Within rev-vdW-DF2, Rh(C2H4)2Cp adsorbed on Rh(111) precovered with 5.1 H per nm² (slab cell with a surface area of 1.57 nm²) is found to have a minimum adsorbate–surface C–Rh distance of 2.17 Å, a maximum Rh-C bond length within the adsorbate of 2.39 Å and a longest carbon-carbon bond length in the adsorbate of 1.48 Å.